Calculated properties

crystal & symmetry & case & theory & remark & result \\
\hline
tetragonal B2 C1 Nd1 Pt2 & I4/mmm, No. 139 & - & r2SCAN & 4f moments left out & net magnetic moment 0.00 μB/atom \\
1 µm of Al4As3Sb, doped to 1e15 cm⁻³ & - & - & golden-rule ionisation rates on PBE orbitals with energies matched to HSE06 & - & electrons' ionisation threshold 3.40 eV \\
tetragonal Ge2 La1 Ni2 & I4/mmm, No. 139 & - & PBEsol & - & formation energy -0.73 eV/atom \\
B2 PdCu & Pm3̄m, No. 221 & (211) facet & PBE & - & surface energy 1.57 J/m2 \\
monoclinic O8 Re1 Sm3 & P2₁/c, No. 14 & - & HSE06 & 4f levels left out & calculated band gap 3.05 eV \\
rhombohedral Cr1 O6 Sc1 Sr3 & R3̄c, No. 167 & - & r2SCAN & - & net magnetic moment 0.00 μB/atom \\
rhombohedral F6 Na1 Nb1 & R3̄, No. 148 & - & r2SCAN & - & hole self-trapping energy 2.23 eV; depth of the self-trapped hole's level 4.97 eV \\
NC–Si–CH₂–Si–F surface dimer & - & - & VASP (PBE, initial state) & - & N 1s shift -0.93 eV; Si 2p shift of the right atom 0.43 eV \\